DFT results

## trigonal Ga₆SSe₅ [No. 156], 6 GPa
r2SCAN+D3(BJ) results
change in volume: -11.83 %

## hexagonal GeSb₄Te₇ [No. 164], uniaxial [11̄00] strain of +0.8%
hybrid DFT (HSE06) results
theoretical smallest direct gap: 0.513 eV

## monoclinic AgAlO₈Te₂ [No. 12]
DFT (LDA) results
remark: doubtful: it includes the strain energy of another functional's geometry
energy of formation: -1.38 eV per atom

## monoclinic CuInMg₂Se₄ [No. 8]
MACE-MPA-0 (machine-learned potential) results
shear modulus (Hill average): 16.64 GPa
Young's modulus (Hill average): 44.55 GPa
Poisson's ratio (Hill average): 0.339
longitudinal speed of sound in a polycrystal: 3.986 km/s
transverse speed of sound in a polycrystal: 1.968 km/s
elastic Debye temperature: 221.4 K

## orthorhombic Li₂MgSe₄Si [No. 31]
hybrid DFT (HSE06) results
energy of formation: -1.11 eV per atom

## monoclinic AsBa₃Br₃P₂Sr₃ [No. 8]
DFT-PBEsol results
remark: doubtful
static permittivity: 13.8

## ZrTiNSe [P-6m2]
DFT (LDA) results
remark: doubtful: it includes the strain energy of another functional's geometry
energy of formation: -1.75 eV per atom

## trigonal Be₃Se₅TeZn₃ [No. 156]
DFT (r2SCAN) results
density: 4.947 g/cm³
mean distance to the nearest neighbour: 2.314 Å
lattice constant a: 3.892 Å
lattice constant c: 19.08 Å
mean distance from the Be site to its 4 nearest neighbours: 2.331 Å